Simulation summary

1. CsKLaBiS4 in P2/m, monoclinic: mBEEF (remark: doubtful) electron effective mass m* 0.52 mₑ
2. PbGe8Si3 in P3m1, trigonal: r²SCAN mean atomic volume 23 Å^3/atom
3. Ba3FeSn2O9 in P-3m1, trigonal: PBEsol mean atomic volume 13 Å^3/atom
4. Ca2NiCu3Ga4 in P-4m2, tetragonal: MACE-MPA-0 (machine-learned potential) mean atomic volume 18 Å^3/atom
5. C4H6N6O3 in C2/c, monoclinic, at 1 GPa: r2SCAN+D3(BJ)-ATM computed bandgap 2.5 eV
6. MnPt10 in C2/m, monoclinic: WC net magnetic moment μ 0.4 Bohr magnetons per atom
7. BaSr2Mg3O6 in C2, monoclinic, +1.5% shear strain between [100] and [010]: HSE06 computed bandgap 4.6 eV
8. V4CoNi3Si4 in Pmm2, orthorhombic: vdW-DF-C09 mean density of states in a window of roughly ±0.4 eV centred on EF 0.655 states/eV per atom
9. MgLaYAl in P42/mmc, tetragonal: vdW-DF2 mean density of states in a window of roughly ±0.4 eV centred on EF 0.862 states/eV per atom, energy difference ΔE with respect to the F-43m ordered configuration 13.98 meV per atom
10. RbCrSe2 in R-3m: PBEsol+SOC maximum local spin moment 2.997 μB, largest orbital moment magnitude on any atom 0.002 μB
11. HSbTe2 in C2/m, monoclinic: rev-vdW-DF2 absorption index k at 193 nm 1.408
12. LaCuAl in P-6m2, hexagonal, on the lattice of LaPdAl: r²SCAN mean density of states in a window of roughly ±0.2 eV centred on EF 1.038 states/eV per atom, mean carrier speed at the Fermi energy 3.135 10⁵ m/s